crystal & space group & case & method & remark & work function Φ [eV] \\
\hline
Ga2 Ir2 La1 Sr1(11$\bar{2}$0) & #164 & t$_{film}$ = 8.6 Å & HSEsol & - & 3.02 \\
Ga1 Rh1 Se3 & - & neutral vacant Rh site in a sheet, 20-atom simulation cell & DFT-PBEsol & doubtful & 5.33 \\
NiCuZnAl & P4mm & (110) surface, 8.2 Å film & DFT-HSE06 & doubtful & 4.71 \\
Ge1 V1 Y1(100) & #129 & t$_{film}$ = 3.9 Å & DFT (LDA) & - & 3.37 \\
Hf2Te3 & P21/m & (010) surface, 9.7 Å film & SG4 & - & 4.23 \\
ScCl & R-3m & sheet, 2 layers & r²SCAN+rVV10 & - & 4.42 \\
La5 Pt1 Zn4(110) & #123 & t$_{film}$ = 5.2 Å & DFT-r2SCAN & - & 2.72 \\
As1 Ba1 Bi1 Cu1(100) & #129 & t$_{film}$ = 6.5 Å & DFT-PBEsol & - & 3.60 \\
CaY2Au2CuIn3 & Amm2 & (110) surface, 7.1 Å film & DFT (LDA) & - & 3.11 \\
Ni4 P2 Sr1(001) & #136 & t$_{film}$ = 7.0 Å & DFT-r2SCAN & - & 3.50 \\
Hf1 Nb1 S2 Te2 & #10 & freestanding sheet, 2 monolayers & HSE06+D3(BJ) & - & 4.78 \\
Ca1 Cu1 Sn1(100) & #129 & t$_{film}$ = 8.9 Å & r²SCAN+D3(BJ)-ATM & - & 3.74 \\